BiSb3Se4Te2 (Pm) (+2.4% biaxial strain in the (001) plane) was studied in r2SCAN+D3(BJ), where its energy relative to the unstrained structure equals 7.462 meV atom⁻¹ and its mean in-plane stress σ_∥ (positive = tensile) equals 1.627 GPa.
Within r²SCAN, TaSbO5 (I4mm, tetragonal) (external pressure of 1.5 GPa) is found to have a calculated minimum direct energy gap of 2.503 eV.